Simulation summary

tetragonal CaMoO₈SrW (I-4, no. 82) was studied in PBE, where its average volume per atom equals 14.4 Å³/atom.